Within r2SCAN, rhombohedral W₃Ta (No. 166) is found to have a mean Bader charge (Ta) of 0.68 e and a mean Bader charge (W) of -0.23 e.

Within r2SCAN, cubic Co₄NiAgS₈ (No. 216) is found to have a mean Bader charge (Ag) of 0.46 e, a mean Bader charge (Ni) of 0.68 e, a mean Bader charge (Co) of 0.79 e and a mean Bader charge (S) of -0.54 e.

Within r2SCAN, tetragonal Pt₉TiSc₂ (No. 123) is found to have a mean Bader charge (Sc) of 1.72 e, a mean Bader charge (Ti) of 1.70 e and a mean Bader charge (Pt) of -0.57 e.

Within r2SCAN, tetragonal In₇Pt₂La (No. 139) is found to have a mean Bader charge (La) of 1.23 e, a mean Bader charge (Pt) of -1.35 e and a mean Bader charge (In) of 0.21 e.

rhombohedral cesium zinc borate fluoride (No. 155) was studied in r2SCAN, where its mean Bader charge (Cs) equals 0.93 e, its mean Bader charge (Zn) equals 1.38 e, its mean Bader charge (B) equals 2.42 e, its mean Bader charge (O) equals -1.50 e and its mean Bader charge (F) equals -0.81 e.

Within r2SCAN+U, monoclinic FeCsAsF₆ (No. 5) is found to have a mean Bader charge (Cs) of 0.95 e, a mean Bader charge (Fe) of 1.57 e, a mean Bader charge (As) of 2.06 e and a mean Bader charge (F) of -0.76 e.

Within r2SCAN, orthorhombic Mn₃CP (No. 63) is found to have a mean Bader charge (Mn) of 0.85 e, a mean Bader charge (C) of -1.47 e and a mean Bader charge (P) of -1.09 e.

Within r2SCAN, hexagonal Ru₁₂La₂Si₇ (No. 174) is found to have a mean Bader charge (La) of 1.53 e, a mean Bader charge (Ru) of -0.60 e and a mean Bader charge (Si) of 0.59 e.